Calculated properties

With PET-MAD-S 1.6 (machine-learned potential), we obtain for B2Al3P4As (No. 160) an elastic stiffness constant C44 of 57.90 GPa, a ν_VRH of 0.225, a Vickers hardness HV from an empirical formula of 9.527 GPa, a polycrystalline longitudinal sound velocity of 7.861 km/s, a shear sound speed (polycrystalline) of 4.682 km/s and a Debye temperature (elastic) of 595.6 K. Calculations on Ti2MnRh (No. 123) with RPBE (remark: doubtful) yield an electronic density of states near the Fermi level (within about 0.2 eV) of 0.264 states/eV per atom. Calculations on Fe7Ru (No. 187) with optB88-vdW yield an electronic density of states near the Fermi level (within about 0.2 eV) of 1.193 states/eV per atom. With DFT (r2SCAN), we obtain for WO3 (tungsten trioxide) (No. 221) (biaxial ε∥ = +1.6%, (110) plane) (remark: without LO-TO splitting) a top zone-centre optical mode of 592 cm⁻¹.